Computed values

InIrO₄ (space group P2₁/c)
functional: r2SCAN
number of electrons in occupied 2p states per O atom: 4.8
E_F-referenced center of mass of the occupied O 2p partial DOS: -3.87 eV

Sr2CuAu3Sn4 (space group P-4m2)
functional: r2SCAN
number of electrons in occupied 3d states per Cu atom: 9.8
E_F-referenced center of mass of the occupied Cu 3d partial DOS: -2.90 eV
number of electrons in occupied 5d states per Au atom: 9.7
E_F-referenced center of mass of the occupied Au 5d partial DOS: -5.07 eV
number of electrons in occupied 5s states per Sn atom: 1.6
E_F-referenced center of mass of the occupied Sn 5s partial DOS: -7.39 eV